Crystal	Space group	System	Functional	Result
C6H3F3	C2/c	at 3 GPa	rVV10	lowest optical phonon frequency at Γ (imaginary shown as negative) 48.32 cm-1
C6H16ClIN2Zn	C2/c	at 1 GPa	SevenNet-l3i5+D3(BJ) (machine-learned potential)	lowest optical phonon frequency at Γ (imaginary shown as negative) 22.15 cm-1
C6H17SbN2O5	P-1, #2	-	MACE-MPA-0+D3(BJ) (machine-learned potential)	lowest optical phonon frequency at Γ (imaginary shown as negative) 38.67 cm-1
C6Al2Cl10N2S4	P-1, #2	external pressure of 1.5 GPa	rVV10	lowest optical phonon frequency at Γ (imaginary shown as negative) 36.27 cm-1
Cd4BeS5	R3m	-	PET-MAD-S 1.6 (machine-learned potential)	lowest optical phonon frequency at Γ (imaginary shown as negative) 29.24 cm-1
PtAg5	P-62m, #189	-	MACE-MPA-0 (machine-learned potential)	lowest optical phonon frequency at Γ (imaginary shown as negative) 66.02 cm-1
ordered Ga0.5Al0.5P	P3m1, #156	-1% equibiaxial strain in (0001)	PBEsol	lowest optical phonon frequency at Γ (imaginary shown as negative) 85.25 cm-1; ε∞ (isotropic average) 9.407; zero-frequency electronic refractive index (directional average) 3.067
C5H4Cl2OS2	C2/c, #15	-	HSE06+D3(BJ)	lowest optical phonon frequency at Γ (imaginary shown as negative) 50.12 cm-1
ordered Cd0.125Zn0.875Te	R3m, #160	-	Stillinger-Weber (force field)	lowest optical phonon frequency at Γ (imaginary shown as negative) 20.11 cm-1
Rh4Co5	I4/mmm, #139	-	PET-OMat-S (machine-learned potential)	lowest optical phonon frequency at Γ (imaginary shown as negative) 127.3 cm-1
CsRbPdGe2	P-6m2, #187	-	PBEsol	lowest optical phonon frequency at Γ (imaginary shown as negative) 14.50 cm-1
Ti5Co6Cu	Immm, #71	-	PBEsol	lowest optical phonon frequency at Γ (imaginary shown as negative) 121.1 cm-1
MgIrLi2	I4/mmm, #139	-	PET-MAD-S 1.6 (machine-learned potential)	lowest optical phonon frequency at Γ (imaginary shown as negative) 136.6 cm-1
arsenic selenide	-	2D slab, biaxial strain ε∥ = +1.2%	r²SCAN	lowest optical phonon frequency at Γ (imaginary shown as negative) 30.15 cm-1
Ga4Al2PSb5	P3m1, #156	-	PBEsol	lowest optical phonon frequency at Γ (imaginary shown as negative) 29.64 cm-1
CaSeF6	C2/m, #12	-	PET-MAD-S 1.6 (machine-learned potential)	lowest optical phonon frequency at Γ (imaginary shown as negative) -36.09 cm-1